First-principles data

monoclinic hafnium(IV) oxide in No. 14, Cu_i–Sn_Hf, charge 0, spin 1/2, about C1 symmetry, nucleus: Hf with 7 O at 2.02 to 2.26 Å, 3.91 Å from the atom with the most spin / PBEsol on HSE06 geometries (remark: this charge is never the stable one) / Voronoi spin population of the atom 0.014 electrons
4H-carborundum, point defect Rh_Si, 4H polytype, charge 0, spin 1/2, on the hexagonal site of Si, about Cs symmetry, nucleus: Si with 4 C at 1.84 to 1.89 Å, 3.12 Å from the atom with the most spin, mean of 2 alike / PBEsol on HSE06 geometries / Voronoi spin population of the atom 0.013 electrons